First-principles data

gas-phase dissociative electron attachment e⁻ + Me2NNH2 → NMe2 + NH2⁻, parent molecule: 1,1-dimethylhydrazine by ωB97M-V//ωB97X-D3(BJ) (remark: not checked against measurements) → thermochemical threshold E_th(0 K) 1.92 eV